formula	symmetry	theory	wavelength at the reflectance minimum [nm]	reflectivity at the dip wavelength [%]
cubic ThBe13	Fm-3c, No. 226	DFT (r2SCAN)	600	47
hexagonal ordered Ba0.5Sr0.5Pt	P-6m2, No. 187	DFT (r2SCAN)	570	28
tetragonal ordered Hf0.8Zr0.2Ru	P4/mmm, No. 123	DFT (r2SCAN)	440	46
cubic Sr2NiRhZn6	Fm-3m, No. 225	DFT (r2SCAN)	570	35
orthorhombic CsCd2	Imma, No. 74	DFT (r2SCAN)	740	40
Sr3Pd6Ga2	Im-3m	DFT (r2SCAN)	480	42
orthorhombic Y5NbRu6	Immm, No. 71	DFT (r2SCAN)	470	42
orthorhombic Ca2PdSi3	Fmmm, No. 69	DFT (r2SCAN)	420	37
BaMg4AgZn2	R-3m	DFT (r2SCAN)	690	65
orthorhombic Sc2HfCu3	Cmmm, No. 65	DFT (r2SCAN)	460	33
rhombohedral Pd3S8	R-3, No. 148	DFT (r2SCAN)	460	22
tetragonal SrPtSi3	I4mm, No. 107	DFT (r2SCAN)	510	42
orthorhombic LaSn2Te4	Cmcm, No. 63	r2SCAN+rVV10	480	45
cubic Ti6PdPt	Pm-3, No. 200	DFT (r2SCAN)	410	41
orthorhombic Y6Au5Ga	Immm, No. 71	DFT (r2SCAN)	400	37
hexagonal Hf2GeSb	P6_3/mmc, No. 194	DFT (r2SCAN)	400	42
tetragonal TlCrBr2F	P4/mmm, No. 123	r2SCAN+U+rVV10	520	11
hexagonal Hf3N	P6_322, No. 182	DFT (r2SCAN)	570	43
Ba3Zn9In2	Immm	DFT (r2SCAN)	670	61
monoclinic Ca2SnSbO6	P2_1/m, No. 11	DFT (r2SCAN)	470	6
monoclinic Cu2NiTe3	P2_1/m, No. 11	r2SCAN+rVV10	400	26
Ti3Ni4Al	P4/mmm	DFT (r2SCAN)	690	40
trigonal Mo2Cr	P-3m1, No. 164	DFT (r2SCAN)	390	57
tetragonal NaAuGa3	I4mm, No. 107	DFT (r2SCAN)	440	54